Simulation summary

HSE06 predicts that an O-vacancy–F complex near the interface of SiO2 on the basal polar faces of 4H-SiC (0.7 Å into the amorphous SiO2 from interface 2, the C face, (000-1), of 4H-SiC against SiO2) (remark: one site in one model; its depth differs with its charge; this method missed its lab check) has a C-13 Fermi-contact coupling constant of the atom with the highest spin density, charge state 0 of 98.6 MHz.